Task: estimate the DFT (r2SCAN) result for La5CoS4 (space group No. 87).
Answer: shear modulus of elasticity 38 GPa and Young's modulus 95 GPa

Q: What does DFT (r2SCAN) give for Co21Ge2B6 (space group No. 225)?
A: The shear modulus of elasticity is 89 GPa and the Young's modulus is 236 GPa.

Task: estimate the r²SCAN+U result for NaNd2FeO6 (space group P21/c).
Answer: shear modulus of elasticity 65 GPa and Young's modulus 167 GPa

Task: estimate the r²SCAN+U+rVV10 result for CuTaO3 (space group C2/m).
Answer: shear modulus of elasticity 26 GPa and Young's modulus 69 GPa

Task: estimate the r²SCAN+rVV10 result for CsTaWN4 (space group No. 147).
Answer: shear modulus of elasticity 22 GPa and Young's modulus 56 GPa

Q: What does DFT (r2SCAN) give for Mn2O3 (manganese(III) oxide) (space group No. 148)?
A: The shear modulus of elasticity is 73 GPa and the Young's modulus is 194 GPa.

Task: estimate the DFT (r2SCAN) result for UZr3C4 (space group No. 13).
Answer: shear modulus of elasticity 144 GPa and Young's modulus 356 GPa

Q: What does DFT (r2SCAN) give for chalcopyrite zinc silicon phosphide (space group No. 122)?
A: The shear modulus of elasticity is 60 GPa and the Young's modulus is 148 GPa.

Q: What does DFT (r2SCAN) give for Cs3BiO3 (space group P213)?
A: The shear modulus of elasticity is 7 GPa and the Young's modulus is 19 GPa.

Task: estimate the DFT (r2SCAN) result for TiO2 (titanium dioxide) (space group No. 60).
Answer: shear modulus of elasticity 113 GPa and Young's modulus 289 GPa
As measured, TiO2 (phase not stated) has a shear modulus of 112 GPa. As measured, TiO2 (rutile, P42/mnm) has a Young's modulus of 283 GPa (ceramic).

Task: estimate the DFT (r2SCAN) result for MoIr (space group P4/mmm).
Answer: shear modulus of elasticity 195 GPa and Young's modulus 489 GPa

Task: estimate the DFT (r2SCAN) result for TiGaAl2 (space group No. 139).
Answer: shear modulus of elasticity 93 GPa and Young's modulus 219 GPa